Calculated properties

Au₆Cu₅In (No. 10), (001) surface plane, 6.6 Å slab by hybrid DFT (HSE06) (remark: doubtful: the differences between the cells may be largely numerical noise or rounding) → work function φ 4.91 eV
Co2PtNi2, (10-11) film, about 9 Å thick (on the ordered crystal's own axes), with Pd for the outermost Co by TM → work function φ 4.94 eV
Rh₂In₅ (No. 12), (100) surface plane, 13.2 Å slab by BEEF-vdW → work function φ 4.50 eV
U3Si (I4/mcm), (101) surface, 9.7 Å film by MS-B86bl → work function φ 3.42 eV
MoFe₄ (No. 139), (101) surface plane, 8.4 Å slab by DFT (PBEsol) → work function φ 4.30 eV
Ti₆ZnAs₂ (No. 189), (10-10) surface plane, 17.8 Å slab by hybrid DFT (HSE06) → work function φ 3.73 eV
Ag₃CuIn (No. 62), (100) surface plane, 13.9 Å slab by r²SCAN+D3(BJ)-ATM → work function φ 4.25 eV
CaMg₃Zn (No. 11), (010) surface plane, 6.4 Å slab by BEEF-vdW → work function φ 3.44 eV
PtAu₄Ag₄ (No. 139), (100) surface plane, 8.5 Å slab by SOGGA → work function φ 4.46 eV
Au₂Ga₅ (No. 15), (001) surface plane, 12.3 Å slab by BEEF-vdW → work function φ 4.43 eV
Y₅Bi₄S (No. 87), (110) surface plane, 20.4 Å slab by SOGGA → work function φ 3.80 eV
V₂Pt₃Zn (No. 123), (110) surface plane, 7.7 Å slab by DFT (r2SCAN) → work function φ 4.83 eV